Calculated properties

amorphous InGaZnO_x (In/Ga/Zn molar ratio 1/2/1), O atom (bonded to 2 In, 1 Ga and 1 Zn; 3.86 Å from the defect) at an O vacancy (charge +2; the missing O was bonded to 1 In and 2 Ga; nearest metals Ga at 2.0 Å, In at 2.4 Å, Ga at 2.6 Å, Zn at 2.6 Å and In at 3.2 Å) by DFT (r2SCAN) (remark: not checked against measurements; a learned potential made the glass; includes a lasting rearrangement of the glass; without the cell's charged background, about 0.2 eV higher per unit of positive charge; with the core hole its sign may differ) → initial-state O 1s binding-energy shift (relative to its element's mean in the defect-free film) -0.15 eV, initial-state O 1s binding-energy shift (relative to the same atom without the defect) -0.14 eV
amorphous In-Ga-Zn oxide (In:Ga:Zn = 1:3:6), O atom (bonded to 1 In, 1 Ga and 2 Zn; 3.79 Å from the defect) at interstitial H (charge -1; as H on metal; nearest metals Ga at 1.7 Å, Zn at 1.8 Å, Ga at 2.2 Å, Ga at 2.6 Å and In at 3.5 Å) by DFT (r2SCAN) (remark: not checked against measurements; a learned potential made the glass; usually not the lowest form at this charge; without the cell's charged background, about 0.2 eV higher per unit of positive charge; with the core hole its sign may differ) → initial-state O 1s binding-energy shift (relative to its element's mean in the defect-free film) -0.23 eV, initial-state O 1s binding-energy shift (relative to the same atom without the defect) 0.04 eV
underdense amorphous InGaZnO$_4$ of density 5.53 g/cm³, O atom (bonded to 1 In and 2 Zn; 2.63 Å from the defect) at interstitial H (charge -1; as H on metal; nearest metals Ga at 1.7 Å, Zn at 1.8 Å, Zn at 2.1 Å, Zn at 3.3 Å and Ga at 3.7 Å) by DFT (r2SCAN) (remark: not checked against measurements; a learned potential made the glass; usually not the lowest form at this charge; includes a lasting rearrangement of the glass; without the cell's charged background, about 0.2 eV higher per unit of positive charge; with the core hole its sign may differ) → initial-state O 1s binding-energy shift (relative to its element's mean in the defect-free film) -1.14 eV, initial-state O 1s binding-energy shift (relative to the same atom without the defect) -0.02 eV
amorphous InGaZnO_x (In/Ga/Zn molar ratio 2/1/2), O atom (bonded to 1 In and 3 Zn; 3.69 Å from the defect) at interstitial H (charge -1; as a hydroxyl; nearest metals Zn at 2.3 Å, Zn at 2.4 Å, In at 2.5 Å, In at 2.7 Å and In at 3.3 Å) by DFT (r2SCAN) (remark: not checked against measurements; a learned potential made the glass; metals trap two of the electrons, and in HSE06 such forms are almost never as stable as charge +1; includes a lasting rearrangement of the glass; without the cell's charged background, about 0.2 eV higher per unit of positive charge; with the core hole its sign may differ) → initial-state O 1s binding-energy shift (relative to its element's mean in the defect-free film) 0.53 eV, initial-state O 1s binding-energy shift (relative to the same atom without the defect) 0.00 eV
amorphous InGaZnO_x (In/Ga/Zn molar ratio 1/1/2), O atom (neighbours Ga at 1.84 Å (which has 4 O), Ga at 1.89 Å (5 O), Zn at 1.92 Å (5 O)), defect-free, melt-quenched sample 2 by DFT (r2SCAN) (remark: not checked against measurements; a learned potential made the glass) → initial-state O 1s binding-energy shift (relative to its element's mean in the defect-free film) -0.16 eV
amorphous InGaZnO_x (In/Ga/Zn molar ratio 1/3/2), O atom (bonded to 2 Ga and 1 Zn; 3.09 Å from the defect) at interstitial H (charge -1; as a hydroxyl; nearest metals Zn at 2.6 Å, Ga at 2.6 Å, Ga at 2.7 Å, In at 3.3 Å and In at 3.3 Å) by DFT (r2SCAN) (remark: not checked against measurements; a learned potential made the glass; metals trap two of the electrons, and in HSE06 such forms are almost never as stable as charge +1; without the cell's charged background, about 0.2 eV higher per unit of positive charge; with the core hole its sign may differ) → initial-state O 1s binding-energy shift (relative to its element's mean in the defect-free film) 0.18 eV, initial-state O 1s binding-energy shift (relative to the same atom without the defect) 0.05 eV
amorphous In-Zn oxide (In:Zn = 5:1), O atom (bonded to 3 In and 1 Zn; 3.90 Å from the defect) at interstitial H (charge -1; as a hydroxyl; nearest metals In at 2.4 Å, In at 2.7 Å, In at 2.7 Å, In at 2.7 Å and In at 2.8 Å) by DFT (r2SCAN) (remark: not checked against measurements; a learned potential made the glass; it may ionize in a larger cell; metals trap two of the electrons, and in HSE06 such forms are almost never as stable as charge +1; without the cell's charged background, about 0.2 eV higher per unit of positive charge; with the core hole its sign may differ) → initial-state O 1s binding-energy shift (relative to its element's mean in the defect-free film) 0.26 eV, initial-state O 1s binding-energy shift (relative to the same atom without the defect) 0.21 eV
amorphous In-Zn oxide (In:Zn = 1:5), O atom (bonded to 4 Zn; 2.89 Å from the defect) at an O vacancy (charge +2; the missing O was bonded to 2 In and 2 Zn; nearest metals In at 1.8 Å, Zn at 2.2 Å, Zn at 2.5 Å, In at 2.9 Å and Zn at 3.2 Å) by DFT (r2SCAN) (remark: not checked against measurements; a learned potential made the glass; without the cell's charged background, about 0.2 eV higher per unit of positive charge; with the core hole its sign may differ) → initial-state O 1s binding-energy shift (relative to its element's mean in the defect-free film) 0.35 eV, initial-state O 1s binding-energy shift (relative to the same atom without the defect) 0.25 eV